{"formula": "NbN on nitride planes Al·Ga·Al·Ga·Al·Ga·Al·Ga·Al·Ga·Al on GaN at +0% strain, In in channel plane 5", "xc": "LDA", "remark": "planes in order from the GaN", "two-dimensional carrier density n_2D [10¹²/cm²]": 6.91, "average barrier height [eV]": 1.19, "minimum nitride-plane buckling [angstrom]": 0.54, "depth of the electron gas [angstrom]": 9.60, "intersubband energy separation ΔE [eV]": 0.811}
{"formula": "NbC-gated GaN with a 10-monolayer nitride barrier (layer sequence 9×Al, 1×Ga) and In in channel monolayer 3 at strain ε = −2.4%", "xc": "PBE", "remark": "planes in order from the GaN", "two-dimensional carrier density n_2D [10¹²/cm²]": 15.1, "average barrier height [eV]": 2.22, "minimum nitride-plane buckling [angstrom]": 0.61, "depth of the electron gas [angstrom]": 6.00, "intersubband energy separation ΔE [eV]": 1.15}